Crystal, Space group, System, Functional, Average nearest-neighbor distance [Å], Separation of the film's two opposite outermost atomic planes [Å], Shortest nearest-neighbor distance [Å]
orthorhombic Cd2ZnTe3(1 1 0) surface, No. 36, 13.2 Å slab, GGA-PBEsol, 2.668, 12.63, 2.560